DFT results

Within DFT-r2SCAN, Nd₆Mg₃GeSe₁₄ (P3) is found to have a B_0 of 49 GPa.

Within HSE06, as a correction to r²SCAN+rVV10, the (01-12) surface of α-AgGaO2 (R-3m) is found to have an ionisation energy calculated with HSE06 of 6.27 eV and an electron affinity χ of the lowest-energy surface calculated with HSE06 of 4.16 eV.

The H interstitial in Be₄Si₃C₅ (I4̄m2) was studied in r²SCAN, against HSE06's band edges, where its ΔE_form(H_i, q = +1) at the VBM equals 0.63 eV.

FeCoH (P2/m) was studied in DFT-r2SCAN, where its crystal density equals 6.61 g/cm³, its ΔE vs. competing phases equals 142 meV/atom, its cohesive energy equals 3.91 eV per atom and its N(E_F) equals 0.33 per eV per atom.